Simulation summary

According to TM, InNiSb [F-43m] has a density of states within about 0.2 eV of the Fermi level of 0.356 states/eV per atom and a mean Fermi velocity of 7.193 10⁵ m/s.
According to DFT-LDA, B2 RuAl [Pm-3m, #221] ((110) biaxial strain, ε = -0.75%) has a density of states within about 0.2 eV of the Fermi level of 0.746 states/eV per atom, a mean Fermi velocity of 5.858 10⁵ m/s, an energy relative to the unstrained cell of 2.167 meV/atom and a mean in-plane stress, positive in tension of -3.454 GPa.
At the DFT (PBEsol) level, SrCu2Al [R-3m, #166] shows a density of states within about 0.2 eV of the Fermi level of 0.474 states/eV per atom, a mean Fermi velocity of 6.386 10⁵ m/s, a shear modulus (Hill average) of 29.86 GPa, a Young's modulus (Hill average) of 76.52 GPa, an elastic constant C11 of 147.8 GPa and an elastic constant C12 of 48.90 GPa.
According to optPBE-vdW, Y2ZnAl6 [C2/m, #12] has a density of states within about 0.2 eV of the Fermi level of 0.308 states/eV per atom.
At the HSE06 hybrid DFT level, PdCu4Bi [F-43m, #216] (keeping the PdCu4Sb lattice) shows a density of states within about 0.2 eV of the Fermi level of 0.322 states/eV per atom.
According to HSE06 hybrid DFT, TiNbN2 [I41/amd] has a density of states within about 0.2 eV of the Fermi level of 0.366 states/eV per atom.
According to DFT (PBEsol), AlCu [P6/mmm, #191] (uniaxial [1-100] strain of +2.4%, laterally clamped) has a density of states within about 0.2 eV of the Fermi level of 0.310 states/eV per atom and a uniaxial stress, positive in tension of 4.456 GPa.
At the r2SCAN meta-GGA level, Ta2Al [Fmmm, #69] shows a density of states within about 0.2 eV of the Fermi level of 0.621 states/eV per atom, a mean Fermi velocity of 4.743 10⁵ m/s, a Drude plasma energy (mean over directions) of 5.452 eV and a resistivity times mean free path, ρλ (mean over directions) of 10.10 10⁻¹⁶ Ω m².
According to r²SCAN+rVV10, Cd2Zr2Zn [I4/mmm, #139] has a density of states within about 0.2 eV of the Fermi level of 0.670 states/eV per atom.
At the DFT (PBEsol) level, Si2Ge3C [Imm2, #44] ([010]–[100] shear strain: +2.25%) shows a density of states within about 0.2 eV of the Fermi level of 0.050 states/eV per atom, an energy relative to the unstrained cell of 1.383 meV/atom and a shear stress of 1.110 GPa.
At the DFT (PBEsol) level, PtRh2Al4 [Cmmm] shows a density of states within about 0.2 eV of the Fermi level of 0.328 states/eV per atom, a shear modulus (Hill average) of 87.74 GPa, a Young's modulus (Hill average) of 225.6 GPa, a Poisson's ratio (Hill average) of 0.286, a longitudinal speed of sound in a polycrystal of 5.989 km/s and a transverse speed of sound in a polycrystal of 3.280 km/s.
According to DFT-LDA, In3Ge [I4/mmm] (remark: doubtful) has a density of states within about 0.2 eV of the Fermi level of 0.434 states/eV per atom.
According to DFT (PBEsol), CoCuAl2 [P4/mmm, #123] has a density of states within about 0.2 eV of the Fermi level of 0.526 states/eV per atom, a mean Fermi velocity of 4.458 10⁵ m/s, a spin polarisation near the Fermi level of -9.89 %, a shear modulus (Hill average) of 71.08 GPa, a Young's modulus (Hill average) of 186.0 GPa and an elastic constant C11 of 294.3 GPa.
According to HSE06 hybrid DFT, ZrPt2Cu [I4/mmm, #139] (keeping the TiPt2Cu lattice) has a density of states within about 0.2 eV of the Fermi level of 0.289 states/eV per atom and a mean Fermi velocity of 7.162 10⁵ m/s.
According to DFT (PBEsol), NbSi [Pnma, #62] has a density of states within about 0.2 eV of the Fermi level of 0.556 states/eV per atom, a shear modulus (Hill average) of 100.9 GPa, a Young's modulus (Hill average) of 258.9 GPa, a Poisson's ratio (Hill average) of 0.283, a longitudinal speed of sound in a polycrystal of 7.091 km/s and a transverse speed of sound in a polycrystal of 3.899 km/s.
According to MS2, SrRu2Ga3 [P6/mmm, #191] has a density of states within about 0.2 eV of the Fermi level of 0.703 states/eV per atom.
At the DFT (PBEsol) level, Hf3TiCN3 [Pmmm, #47] shows a density of states within about 0.2 eV of the Fermi level of 0.353 states/eV per atom, a shear modulus (Hill average) of 190.3 GPa, a Young's modulus (Hill average) of 465.0 GPa, a Poisson's ratio (Hill average) of 0.222, a longitudinal speed of sound in a polycrystal of 6.690 km/s and a transverse speed of sound in a polycrystal of 4.000 km/s.
At the DFT-LDA level, MgLu3Y2 [P4/mmm, #123] (keeping the MgLa3Y2 lattice) shows a density of states within about 0.2 eV of the Fermi level of 1.582 states/eV per atom.
At the r²SCAN+rVV10 level, Mg2PdGa3 [Pmm2] (remark: doubtful) shows a density of states within about 0.2 eV of the Fermi level of 0.254 states/eV per atom.
According to optB86b-vdW, IrNi2InB [P4/mmm, #123] has a density of states within about 0.2 eV of the Fermi level of 0.527 states/eV per atom.
According to vdW-DF3-opt1, ZrTi2Mo [P4/mmm, #123] has a density of states within about 0.2 eV of the Fermi level of 1.597 states/eV per atom and a mean Fermi velocity of 2.971 10⁵ m/s.
At the WC level, ZnSc2Hf [P4/mmm, #123] (keeping the MgSc2Hf lattice) shows a density of states within about 0.2 eV of the Fermi level of 1.201 states/eV per atom and a mean Fermi velocity of 2.141 10⁵ m/s.
According to HSE06 hybrid DFT, TiNbSi2As2 [P4mm, #99] has a density of states within about 0.2 eV of the Fermi level of 0.246 states/eV per atom, a shear modulus (Hill average) of 111.3 GPa, a Young's modulus (Hill average) of 269.9 GPa, an elastic constant C11 of 299.6 GPa, an elastic constant C12 of 88.34 GPa and an elastic constant C13 of 74.61 GPa.
At the DFT (PBEsol) level, Hf4CO3 [Pm-3m] shows a density of states within about 0.2 eV of the Fermi level of 0.435 states/eV per atom, a shear modulus (Hill average) of 80.14 GPa, a Young's modulus (Hill average) of 215.3 GPa, an elastic constant C11 of 482.6 GPa, an elastic constant C12 of 101.9 GPa and an elastic constant C44 of 40.88 GPa.
According to LDA (VWN), Ca2Pb3Bi2O2 [P-4m2, #115] has a density of states within about 0.2 eV of the Fermi level of 0.079 states/eV per atom.
At the r2SCAN meta-GGA level, AuMgBi [C2/m, #12] (keeping the AgMgBi lattice) shows a density of states within about 0.2 eV of the Fermi level of 0.330 states/eV per atom.
According to SOGGA11, SrAlSn3 [I4mm, #107] has a density of states within about 0.2 eV of the Fermi level of 0.392 states/eV per atom.
According to HSEsol, ScSb [P6_3/mmc, #194] has a density of states within about 0.2 eV of the Fermi level of 0.152 states/eV per atom and a mean Fermi velocity of 5.781 10⁵ m/s.
According to HSE06 hybrid DFT, W2TiCr3 [Amm2] has a density of states within about 0.2 eV of the Fermi level of 0.403 states/eV per atom.
At the r2SCAN meta-GGA level, ordered Sn0.4Si0.1Ge0.5 [Imm2, #44] ((010) biaxial strain, ε = -3%) shows a density of states within about 0.2 eV of the Fermi level of 0.077 states/eV per atom, an energy relative to the unstrained cell of 18.55 meV/atom and a mean in-plane stress, positive in tension of -3.634 GPa.
According to MS-B86bl, Fe3Zn [Pm-3m] has a density of states within about 0.2 eV of the Fermi level of 0.642 states/eV per atom, a mean Fermi velocity of 3.178 10⁵ m/s, a spin polarisation near the Fermi level of -55.00 % and a largest spin moment on one atom of 2.584 μB.
At the HSE06 hybrid DFT level, ZrNiCdAl [P-6m2, #187] (keeping the ZrNiAuAl lattice) shows a density of states within about 0.2 eV of the Fermi level of 0.311 states/eV per atom.